First-principles data

At the transition-state theory on rev-vdW-DF2//r²SCAN+rVV10 (no better than guessing on published processes) level, the initial uptake of dichlorobis(cyclopentadienyl)hafnium after the inhibitor bis(dimethylamino)dimethylsilane (100 Pa; a full layer wherever it stays) on bare W(110) versus amorphous SiO2 with 4.1 OH per nm² (precursor at 10 Pa) (remark: this method missed its lab check on sticking probabilities; first steps on ideal surfaces, not a film's selectivity; one patch of a glass that a learned potential made; the reference surface relaxed to a lower form; the slab has a lower form; this approach missed its lab check on selectivity; uptake on SiO2 may be too high; uptake on W(110) may be too high) shows a log10 of the uptake rate ratio of W(110) to SiO2 at 150 °C of 1.7 and a log10 of the uptake rate ratio of W(110) to SiO2 at 250 °C of 1.6.